DFT results

* V2BaO6 (C2/m, No. 12): r2SCAN meta-GGA b-axis electron effective mass 1.5 m_e, m_e* at 9° from [101] 4.9 m_e, m_e* at 19° from [10−1] 26 m_e
* CrNaGe2Cl8 (P-1, No. 2): r2SCAN+U+rVV10 m_e* at 13° from [1−10] 2.4 m_e, electron effective mass along a direction 21° from the reciprocal axis c* 11 m_e, m_e* at 19° from [11−1] 20 m_e
* SnH3SBr3 (Pmc21, No. 26): r2SCAN+rVV10 electron effective mass along [100] 0.077 m_e, b-axis electron effective mass 1.4 m_e, m_e* along c 1.4 m_e
* PdYF7 (P21/c, No. 14): r2SCAN meta-GGA effective mass m_n* for electrons 8° away from the c axis 2.8 m_e, effective electron mass at 8° to the a* axis 11 m_e, b-axis electron effective mass 13 m_e